Within ωB97M-V//ωB97X-D3(BJ), gaseous OsO3 (name: osmium trioxide) is found to have a Os 5d share of the orbital emptied by vertical ionization of 60 %, a Os 6s share of the orbital emptied by vertical ionization of 25 %, a O 2p share of the orbital emptied by vertical ionization of 14 % and a root-mean-square radius of the orbital emptied by vertical ionization of 1.3 Å.
gaseous OsBr3 (name: osmium tribromide) was studied in ωB97M-V//ωB97X-D3(BJ), where its Os 5d share of the orbital emptied by vertical ionization equals 82 %, its Os 6s share of the orbital emptied by vertical ionization equals 16 % and its root-mean-square radius of the orbital emptied by vertical ionization equals 1.2 Å.
gaseous OsOF2 (name: difluorooxoosmium) was studied in ωB97M-V//ωB97X-D3(BJ), where its Os 5d share of the orbital emptied by vertical ionization equals 82 %, its F 2p share of the orbital emptied by vertical ionization equals 18 % and its root-mean-square radius of the orbital emptied by vertical ionization equals 1.2 Å.
Within ωB97M-V//ωB97X-D3(BJ), gaseous OsF6 (name: osmium hexafluoride) is found to have a Os 5d share of the orbital emptied by vertical ionization of 52 %, a F 2p share of the orbital emptied by vertical ionization of 45 % and a root-mean-square radius of the orbital emptied by vertical ionization of 1.4 Å.